RbGa3Br8 (space group C2/m) by r²SCAN+rVV10 => distance to the next valence band 0.42 eV